Relaxed structures from a DFT study of interstitial H at the P core of the perfect 60° dislocation in InP (F-43m)

They can include metastable forms and reference structures, such as a clean host or a free molecule. Learned potentials proposed many of the starting structures, and made any amorphous part.

The defect in the dipole's cell (HIn288P288, charge +1), relaxed in r2SCAN:
577
Lattice="19.6787 -20.5315 -0.9592 23.5939 20.5315 0.4259 0 0 16.707" pbc="T T T"
P 25.765 -0.473 -0.314
P 23.939 -3.848 -0.032
In 19.094 -2.98 -0.016
In 26.351 -2.991 -0.031
P 21.715 -7.256 0.133
In 24.121 -6.41 0.106
P 16.752 -3.89 0.087
P 31.575 -3.571 0.103
P 21.52 -17.536 0.177
In 16.811 -16.693 0.241
In 23.975 -16.659 0.165
P 24.138 -14.092 0.206
In 26.582 -13.26 0.221
In 19.345 -13.243 0.24
P 19.381 -10.685 0.246
P 26.643 -10.674 0.196
In 21.78 -9.818 0.194
In 29.076 -9.803 0.235
P 29.091 -7.191 0.156
In 16.922 -6.435 0.212
In 31.518 -6.227 0.204
In 12.099 -3.229 0.2
P 16.956 -14.141 0.309
In 14.64 -9.903 0.379
P 14.583 -7.379 0.392
In 34.202 -2.897 0.402
P 12.245 -10.722 0.5
P 42.15 -0.472 0.549
In 9.833 -6.602 0.596
In 37.47 0.431 0.592
P 7.419 -7.323 0.722
P 9.806 -4.093 0.723
P 35.002 -0.422 0.681
P 38.004 2.95 0.746
In 5.378 -2.93 0.876
In 33.451 4.057 0.925
In 35.858 7.292 0.863
P 33.442 6.563 0.98
P 6.131 -0.443 1.064
In 8.663 0.406 1.142
In 1.331 0.461 1.052
P 31.093 3.175 1.056
In 31.022 10.687 1.077
P 9.239 2.921 1.182
In 28.667 7.352 1.161
P 28.625 9.877 1.185
P 11.777 6.293 1.297
P 26.318 6.423 1.298
In 14.201 7.228 1.35
P 14.212 9.836 1.275
P 21.491 9.816 1.339
In 16.65 10.679 1.333
In 23.89 10.693 1.293
P 23.956 13.25 1.324
P 16.727 13.26 1.327
In 26.349 14.154 1.267
In 11.805 3.677 1.364
In 26.456 3.88 1.358
P 19.125 6.397 1.399
In 21.53 7.257 1.374
In 19.175 14.093 1.356
P 19.403 16.654 1.416
P 26.56 16.705 1.354
In 21.862 17.542 1.406
P 16.879 2.97 1.496
P 24.116 2.959 1.483
In 19.29 3.837 1.501
P 14.961 -0.52 1.699
P 29.32 -0.424 1.731
In 17.322 0.433 1.728
P 22.198 -0.462 1.795
In 24.556 0.431 1.752
In 22.687 -2.992 2.042
In 31.425 0.853 2.017
P 20.305 -3.855 2.089
P 27.683 -3.806 2.093
In 15.513 -3.029 2.135
In 30.123 -2.897 2.132
P 25.376 -7.244 2.207
In 20.501 -6.408 2.222
In 27.799 -6.384 2.228
P 17.939 -17.58 2.319
In 20.354 -16.659 2.268
P 20.524 -14.101 2.322
In 22.938 -13.229 2.292
P 22.992 -10.664 2.284
P 30.277 -10.716 2.341
In 18.198 -9.83 2.344
In 25.413 -9.819 2.277
P 18.121 -7.28 2.302
P 32.73 -7.161 2.316
In 15.815 -13.267 2.414
In 13.361 -6.488 2.448
P 13.204 -3.952 2.38
P 15.826 -10.732 2.453
In 35.203 -6.39 2.453
P 35.389 -3.813 2.498
In 37.906 -2.997 2.547
In 11.052 -9.915 2.602
In 41.009 0.425 2.635
P 11.015 -7.402 2.665
P 38.56 -0.491 2.672
In 6.289 -6.445 2.831
In 34.051 0.675 2.809
In 36.953 3.913 2.848
P 6.391 -3.906 2.946
In 8.792 -3.175 2.869
P 37.015 6.439 2.937
P 34.561 3.156 2.99
P 2.467 -0.43 3.132
In 4.941 0.463 3.132
In 32.262 7.37 3.084
P 32.222 9.883 3.148
P 9.593 -0.742 3.245
P 5.484 2.996 3.211
In 29.921 4.042 3.159
P 29.872 6.551 3.235
In 7.987 3.811 3.258
P 8.104 6.39 3.28
In 13.005 10.749 3.349
In 27.448 10.724 3.285
P 27.485 13.263 3.341
In 10.562 7.203 3.372
In 25.119 7.279 3.39
P 17.865 9.814 3.426
P 25.071 9.829 3.375
In 20.286 10.667 3.428
P 20.364 13.231 3.441
In 22.78 14.11 3.419
In 25.428 17.589 3.445
P 13.154 2.865 3.47
P 27.65 3.007 3.453
P 15.459 6.381 3.455
P 22.74 6.395 3.465
In 17.885 7.242 3.478
P 23.01 16.666 3.486
P 20.525 2.967 3.611
In 15.577 3.803 3.553
In 22.906 3.842 3.559
In 13.618 0.31 3.673
In 20.937 0.428 3.837
In 28.088 0.499 3.786
P 18.56 -0.453 3.854
P 25.772 -0.473 3.875
In 19.061 -2.978 4.146
P 16.709 -3.875 4.247
P 23.945 -3.85 4.154
In 26.356 -2.991 4.151
P 21.515 -17.536 4.347
In 23.967 -16.647 4.336
P 21.718 -7.259 4.317
P 29.092 -7.191 4.334
In 24.124 -6.412 4.288
P 31.577 -3.572 4.28
In 16.814 -16.698 4.421
P 24.135 -14.084 4.379
In 19.349 -13.247 4.42
In 26.578 -13.25 4.402
P 19.384 -10.689 4.429
P 26.643 -10.666 4.374
In 21.783 -9.821 4.376
In 29.077 -9.803 4.417
In 16.911 -6.423 4.384
In 31.519 -6.227 4.382
P 11.449 -0.689 4.445
P 16.959 -14.145 4.492
In 14.628 -9.871 4.532
P 14.557 -7.338 4.519
In 12.079 -3.146 4.53
In 34.203 -2.896 4.581
P 12.244 -10.717 4.677
P 42.126 -0.475 4.713
In 9.822 -6.643 4.777
In 37.473 0.431 4.771
P 7.406 -7.343 4.903
P 9.812 -4.152 4.92
P 35 -0.419 4.858
P 38.005 2.95 4.923
In 5.342 -2.941 5.045
In 35.86 7.296 5.039
In 33.453 4.058 5.101
P 6.019 -0.449 5.244
In 8.526 0.407 5.241
In 1.294 0.467 5.205
P 31.096 3.173 5.234
P 33.444 6.565 5.156
In 28.661 7.345 5.336
In 31.015 10.671 5.253
P 9.206 2.903 5.354
P 28.617 9.868 5.361
In 26.34 14.145 5.44
In 11.781 3.617 5.511
In 26.45 3.872 5.535
P 11.772 6.257 5.472
P 26.312 6.416 5.475
In 14.188 7.215 5.524
P 14.207 9.826 5.451
P 21.486 9.809 5.515
In 16.645 10.671 5.509
In 23.884 10.688 5.469
P 23.948 13.244 5.499
P 16.723 13.253 5.503
In 19.169 14.088 5.532
P 26.534 16.695 5.523
P 19.118 6.391 5.576
In 21.524 7.25 5.551
P 19.395 16.649 5.59
In 21.851 17.537 5.579
P 16.862 2.96 5.675
P 24.109 2.954 5.66
In 19.273 3.829 5.679
P 14.94 -0.528 5.853
P 29.328 -0.424 5.91
In 17.298 0.417 5.904
In 24.527 0.424 5.924
P 22.158 -0.465 5.963
In 22.667 -2.992 6.213
In 31.429 0.856 6.21
P 20.28 -3.85 6.256
P 27.687 -3.807 6.272
In 15.518 -3.014 6.332
In 30.128 -2.898 6.311
In 20.359 -16.668 6.447
P 25.379 -7.247 6.386
In 20.489 -6.404 6.396
In 27.801 -6.384 6.406
P 17.944 -17.588 6.496
P 20.528 -14.109 6.5
In 22.942 -13.237 6.475
P 22.995 -10.671 6.464
P 30.277 -10.733 6.518
In 18.191 -9.826 6.518
In 25.415 -9.821 6.458
P 18.107 -7.274 6.475
P 32.729 -7.168 6.493
In 15.81 -13.247 6.584
P 15.81 -10.706 6.616
In 13.372 -6.555 6.629
In 35.201 -6.395 6.63
P 13.248 -4.035 6.589
P 35.389 -3.817 6.674
In 37.906 -3 6.726
In 11.046 -9.928 6.786
P 38.566 -0.495 6.849
In 41.019 0.418 6.819
P 11.009 -7.419 6.853
In 6.27 -6.462 7.008
In 8.74 -3.225 7.024
In 34.061 0.678 6.992
In 36.956 3.916 7.025
P 6.34 -3.926 7.117
P 37.016 6.443 7.114
P 34.564 3.16 7.167
P 2.38 -0.431 7.298
In 4.815 0.492 7.275
In 29.919 4.041 7.333
In 32.26 7.362 7.26
P 32.216 9.874 7.326
P 9.378 -0.745 7.375
P 5.462 3 7.38
In 7.974 3.804 7.438
P 29.869 6.548 7.411
P 8.096 6.386 7.453
In 10.56 7.178 7.547
In 13.002 10.74 7.527
In 27.44 10.713 7.462
P 27.467 13.251 7.517
P 27.649 3.004 7.628
P 15.451 6.38 7.633
P 22.733 6.387 7.643
In 25.112 7.272 7.567
P 17.859 9.808 7.603
P 25.062 9.821 7.551
In 20.281 10.661 7.604
P 20.357 13.225 7.617
In 22.773 14.104 7.595
In 25.409 17.58 7.621
P 13.13 2.883 7.663
In 15.571 3.807 7.734
In 22.897 3.834 7.736
In 17.879 7.236 7.656
P 22.993 16.66 7.662
P 20.514 2.962 7.788
In 13.704 0.386 7.863
P 18.521 -0.454 8.05
P 25.765 -0.476 8.039
In 20.907 0.423 8.02
In 28.081 0.494 7.956
P 11.438 -0.83 8.156
P 23.937 -3.852 8.322
In 19.058 -2.974 8.329
In 26.35 -2.994 8.323
P 16.71 -3.876 8.435
P 21.514 -17.541 8.532
In 23.97 -16.664 8.525
In 21.781 -9.822 8.549
P 21.715 -7.26 8.486
P 29.093 -7.196 8.51
In 24.121 -6.413 8.461
P 31.579 -3.573 8.458
In 16.816 -16.7 8.592
P 24.138 -14.096 8.562
In 26.581 -13.261 8.584
In 19.349 -13.249 8.594
P 19.383 -10.691 8.599
P 26.644 -10.675 8.554
In 29.077 -9.809 8.591
In 16.904 -6.425 8.566
In 31.519 -6.229 8.558
P 16.959 -14.146 8.655
In 14.627 -9.876 8.719
P 14.554 -7.344 8.724
In 12.029 -3.297 8.682
In 34.207 -2.897 8.757
P 12.243 -10.721 8.86
P 42.128 -0.478 8.907
In 37.482 0.428 8.948
In 9.805 -6.645 8.958
P 35.011 -0.423 9.035
P 7.393 -7.352 9.078
P 9.736 -4.154 9.111
P 38.007 2.949 9.099
In 5.319 -2.954 9.228
In 35.86 7.293 9.219
In 33.452 4.057 9.278
P 33.443 6.563 9.334
P 5.857 -0.439 9.367
In 1.3 0.462 9.417
P 31.094 3.174 9.409
In 31.009 10.664 9.431
H 11.167 -0.435 9.5
In 8.315 0.331 9.462
P 9.161 2.843 9.509
In 28.659 7.34 9.513
P 28.612 9.863 9.538
P 14.202 9.813 9.629
In 23.878 10.682 9.647
In 26.33 14.139 9.619
In 11.737 3.578 9.726
In 26.45 3.871 9.71
P 11.763 6.229 9.655
P 26.31 6.414 9.65
In 14.178 7.198 9.709
In 21.517 7.243 9.728
P 21.481 9.803 9.691
In 16.64 10.664 9.687
P 16.72 13.248 9.681
P 23.939 13.237 9.676
In 19.167 14.085 9.71
P 26.513 16.687 9.701
P 24.11 2.953 9.835
P 19.111 6.38 9.753
P 19.393 16.647 9.77
In 21.85 17.535 9.762
P 16.849 2.95 9.853
In 19.264 3.817 9.859
P 14.817 -0.517 10.123
P 22.172 -0.468 10.123
P 29.322 -0.426 10.082
In 17.22 0.401 10.1
In 24.536 0.424 10.093
P 20.288 -3.852 10.428
P 27.683 -3.809 10.444
In 22.673 -2.995 10.387
In 31.428 0.85 10.365
In 15.494 -3.004 10.497
In 30.124 -2.9 10.484
In 20.358 -16.668 10.63
P 22.992 -10.671 10.64
In 25.413 -9.824 10.634
P 18.114 -7.28 10.646
P 25.376 -7.249 10.561
In 20.493 -6.406 10.568
In 27.798 -6.386 10.58
P 17.941 -17.582 10.675
P 20.526 -14.108 10.677
In 22.941 -13.238 10.651
P 30.277 -10.731 10.693
In 18.196 -9.831 10.691
P 32.729 -7.167 10.67
In 15.815 -13.27 10.755
P 15.825 -10.736 10.78
In 13.35 -6.527 10.821
In 35.202 -6.393 10.807
P 13.213 -3.993 10.792
P 35.391 -3.815 10.853
In 37.909 -2.999 10.906
In 11.045 -9.923 10.966
P 10.997 -7.412 11.034
P 38.567 -0.493 11.033
In 41.02 0.421 11.007
In 6.284 -6.431 11.181
In 8.765 -3.026 11.204
In 34.054 0.673 11.16
In 36.953 3.91 11.201
P 6.392 -3.899 11.283
P 34.561 3.155 11.343
P 37.015 6.436 11.291
P 9.593 -0.654 11.351
In 32.259 7.363 11.438
P 2.418 -0.436 11.504
In 4.878 0.462 11.529
In 29.919 4.038 11.511
P 32.216 9.875 11.503
P 5.474 2.985 11.57
In 7.992 3.782 11.602
P 8.101 6.37 11.635
P 29.869 6.546 11.587
In 27.444 10.724 11.638
In 10.559 7.182 11.718
In 25.117 7.277 11.742
P 25.068 9.826 11.727
In 13.002 10.741 11.701
P 27.482 13.262 11.691
P 13.122 2.775 11.847
P 27.648 3.004 11.804
P 15.445 6.353 11.81
P 22.738 6.393 11.818
In 17.87 7.226 11.831
P 17.857 9.801 11.779
In 20.278 10.659 11.781
P 20.357 13.223 11.795
In 22.773 14.103 11.774
P 22.995 16.659 11.844
In 25.411 17.581 11.806
In 15.535 3.765 11.91
In 22.903 3.84 11.911
P 20.523 2.965 11.962
In 28.083 0.495 12.132
P 18.557 -0.453 12.195
P 25.767 -0.475 12.214
In 20.934 0.426 12.174
In 13.64 0.228 12.313
P 23.939 -3.85 12.498
In 19.062 -2.977 12.496
In 26.351 -2.993 12.498
In 24.121 -6.412 12.637
P 16.715 -3.877 12.589
P 31.576 -3.573 12.633
P 21.518 -17.54 12.713
In 23.975 -16.663 12.701
P 24.138 -14.096 12.739
P 26.643 -10.678 12.729
In 21.78 -9.821 12.726
P 21.714 -7.259 12.663
P 29.091 -7.194 12.685
In 16.911 -6.425 12.732
In 31.517 -6.229 12.734
In 16.813 -16.696 12.773
P 16.956 -14.143 12.84
In 26.583 -13.266 12.758
In 19.347 -13.248 12.77
P 19.381 -10.69 12.777
In 29.075 -9.806 12.764
In 14.639 -9.914 12.876
P 14.579 -7.39 12.86
In 34.203 -2.896 12.934
P 12.244 -10.725 13.035
In 12.094 -3.26 12.95
In 9.797 -6.61 13.134
P 42.143 -0.475 13.09
In 37.472 0.429 13.126
P 9.76 -4.117 13.247
P 34.999 -0.42 13.212
P 7.393 -7.344 13.254
P 38.005 2.949 13.277
In 5.346 -2.933 13.377
P 11.569 -0.825 13.396
In 35.857 7.289 13.394
In 8.637 0.32 13.457
In 33.451 4.054 13.454
P 33.441 6.56 13.51
P 6.067 -0.46 13.573
In 1.321 0.458 13.609
P 31.093 3.172 13.587
In 31.01 10.672 13.605
P 9.217 2.865 13.696
In 28.66 7.345 13.688
P 28.614 9.868 13.713
P 11.775 6.256 13.826
P 26.312 6.417 13.827
P 14.209 9.825 13.804
In 23.887 10.691 13.822
In 26.343 14.147 13.791
In 11.77 3.618 13.859
In 26.452 3.874 13.887
P 19.124 6.402 13.928
In 14.19 7.214 13.877
In 21.53 7.257 13.903
P 21.489 9.815 13.868
In 16.646 10.671 13.862
P 23.95 13.246 13.853
P 16.725 13.253 13.858
In 19.172 14.089 13.887
P 19.401 16.651 13.95
P 26.539 16.695 13.876
In 21.86 17.539 13.945
P 16.881 2.964 14.023
P 24.112 2.955 14.011
In 19.284 3.844 14.029
P 22.173 -0.462 14.301
P 29.321 -0.425 14.259
In 17.417 0.44 14.302
In 24.538 0.425 14.268
P 15.101 -0.51 14.355
P 20.289 -3.851 14.602
P 27.682 -3.807 14.621
In 22.673 -2.99 14.563
In 31.424 0.854 14.557
P 25.376 -7.247 14.736
In 20.493 -6.404 14.745
In 15.56 -3.023 14.696
In 30.123 -2.899 14.661
In 20.357 -16.662 14.804
In 22.94 -13.235 14.826
P 22.992 -10.669 14.815
In 25.414 -9.822 14.808
P 18.112 -7.278 14.821
P 32.729 -7.164 14.846
In 27.798 -6.384 14.756
P 17.941 -17.581 14.852
P 20.524 -14.104 14.854
In 15.812 -13.257 14.938
P 30.277 -10.722 14.868
In 18.191 -9.829 14.868
P 13.348 -4.168 14.93
P 15.815 -10.72 14.972
In 13.409 -6.662 14.988
In 35.202 -6.391 14.983
P 35.39 -3.814 15.029
In 11.039 -9.923 15.137
In 37.908 -2.997 15.081
P 11.008 -7.412 15.194
P 38.565 -0.492 15.207
In 41.017 0.423 15.18
In 34.053 0.676 15.343
In 6.275 -6.451 15.36
In 8.735 -3.178 15.369
In 36.953 3.913 15.378
P 6.345 -3.914 15.461
P 34.56 3.157 15.521
P 37.015 6.439 15.467
P 11.644 -0.95 15.64
In 32.258 7.363 15.615
P 9.458 -0.703 15.702
P 2.486 -0.433 15.679
In 4.972 0.453 15.673
P 5.487 2.989 15.746
In 29.919 4.042 15.687
P 32.212 9.875 15.678
In 7.996 3.776 15.769
P 8.106 6.366 15.81
P 29.868 6.55 15.764
In 27.446 10.721 15.816
In 10.559 7.194 15.888
In 25.121 7.28 15.92
P 25.069 9.828 15.905
In 13.004 10.746 15.876
P 27.474 13.258 15.871
P 13.155 2.912 16.02
P 27.649 3.006 15.982
P 15.464 6.393 15.984
P 22.742 6.399 15.995
In 17.891 7.249 16.009
P 17.868 9.82 15.957
In 20.29 10.671 15.958
P 20.368 13.234 15.972
In 22.785 14.112 15.951
P 23.019 16.668 16.022
In 25.442 17.589 15.983
P 20.532 2.971 16.137
In 15.6 3.819 16.081
In 22.911 3.847 16.088
In 13.737 0.427 16.308
In 28.082 0.496 16.31
P 18.626 -0.452 16.422
In 20.985 0.438 16.383
